Simulation summary

## Cd2TeSe [I-42d]
an optimally tuned hybrid (PBE-based, with a spin-orbit correction) results
theoretical excess of the least direct gap over the band gap, by the optimally tuned hybrid: 0.00 eV

## Y2Be2GeO7 [P-421m]
an optimally tuned hybrid (PBE-based, with a spin-orbit correction) results
theoretical excess of the least direct gap over the band gap, by the optimally tuned hybrid: 0.00 eV

## rock-salt CaO
an optimally tuned hybrid (PBE-based) results
theoretical excess of the least direct gap over the band gap, by the optimally tuned hybrid: 0.44 eV
tuned share of exact exchange at short range: 28.0 %
spread of the Wannier function that it's tuned on: 1.14 Å²

## Rb₂Ti₄O₉ [C2/m, no. 12]
an optimally tuned hybrid (PBE-based, with a spin-orbit correction) results
theoretical excess of the least direct gap over the band gap, by the optimally tuned hybrid: 0.08 eV

## Ba₂P₂Se₆ [P2₁/c, no. 14]
an optimally tuned hybrid (PBE-based, with a spin-orbit correction) results
theoretical excess of the least direct gap over the band gap, by the optimally tuned hybrid: 0.05 eV

## BaGa₂B₂O₇ [Cmcm, no. 63]
an optimally tuned hybrid (PBE-based, with a spin-orbit correction) results
theoretical excess of the least direct gap over the band gap, by the optimally tuned hybrid: 0.02 eV

## K2NiF4-type Sr₂ZrO₄
an optimally tuned hybrid (PBE-based, with a spin-orbit correction) results
theoretical excess of the least direct gap over the band gap, by the optimally tuned hybrid: 0.20 eV

## GeSiO₄ [I-4, no. 82]
an optimally tuned hybrid (PBE-based, with a spin-orbit correction) results
theoretical excess of the least direct gap over the band gap, by the optimally tuned hybrid: 0.09 eV

## elpasolite Cs2LiYCl6 [Fm-3m]
an optimally tuned hybrid (PBE-based, with a spin-orbit correction) results
theoretical excess of the least direct gap over the band gap, by the optimally tuned hybrid: 0.00 eV

## Na₂Sb₄O₁₁ [R-3c, no. 167]
an optimally tuned hybrid (PBE-based, with a spin-orbit correction) results
theoretical excess of the least direct gap over the band gap, by the optimally tuned hybrid: 0.00 eV

## stannite Ag₂ZnSiS₄
an optimally tuned hybrid (PBE-based, with a spin-orbit correction) results
theoretical excess of the least direct gap over the band gap, by the optimally tuned hybrid: 0.12 eV

## Ge₄Se₉ [Pca2₁, no. 29]
an optimally tuned hybrid (PBE-based, with a spin-orbit correction) results
theoretical excess of the least direct gap over the band gap, by the optimally tuned hybrid: 0.00 eV

## YInTe₃ [Ama2, no. 40]
an optimally tuned hybrid (PBE-based, with a spin-orbit correction) results
theoretical excess of the least direct gap over the band gap, by the optimally tuned hybrid: 0.06 eV

## Ag₂AlBS₄ [I-4, no. 82]
an optimally tuned hybrid (PBE-based, with a spin-orbit correction) results
theoretical excess of the least direct gap over the band gap, by the optimally tuned hybrid: 0.18 eV

## Zr₃GeO₈ [I-42m, no. 121]
an optimally tuned hybrid (PBE-based, with a spin-orbit correction) results
theoretical excess of the least direct gap over the band gap, by the optimally tuned hybrid: 0.17 eV

## HfSi2O6 [C2/c]
an optimally tuned hybrid (PBE-based, with a spin-orbit correction) results
theoretical excess of the least direct gap over the band gap, by the optimally tuned hybrid: 0.06 eV

## P₄O₃S₆ [P2₁/m, no. 11]
an optimally tuned hybrid (PBE-based) results
theoretical excess of the least direct gap over the band gap, by the optimally tuned hybrid: 0.00 eV
tuned share of exact exchange at short range: 40.3 %
spread of the Wannier function that it's tuned on: 2.06 Å²

## Y₄O₄S₃ [Amm2, no. 38]
an optimally tuned hybrid (PBE-based, with a spin-orbit correction) results
theoretical excess of the least direct gap over the band gap, by the optimally tuned hybrid: 0.00 eV

## La3BiO6 [Cmcm]
an optimally tuned hybrid (PBE-based, with a spin-orbit correction) results
theoretical excess of the least direct gap over the band gap, by the optimally tuned hybrid: 0.00 eV

## Sr₃Si₂As₄ [C2/c, no. 15]
an optimally tuned hybrid (PBE-based, with a spin-orbit correction) results
theoretical excess of the least direct gap over the band gap, by the optimally tuned hybrid: 0.00 eV

## Ag2Al2TeS3 [C2]
an optimally tuned hybrid (PBE-based, with a spin-orbit correction) results
theoretical excess of the least direct gap over the band gap, by the optimally tuned hybrid: 0.07 eV

## CsAg₃Se₂ [C2/m, no. 12]
an optimally tuned hybrid (PBE-based, with a spin-orbit correction) results
theoretical excess of the least direct gap over the band gap, by the optimally tuned hybrid: 0.00 eV

## Cs2AgNbSe4 [Fddd]
an optimally tuned hybrid (PBE-based, with a spin-orbit correction) results
theoretical excess of the least direct gap over the band gap, by the optimally tuned hybrid: 0.13 eV

## Zn₅Se₄S [R3m, no. 160]
an optimally tuned hybrid (PBE-based, with a spin-orbit correction) results
theoretical excess of the least direct gap over the band gap, by the optimally tuned hybrid: 0.00 eV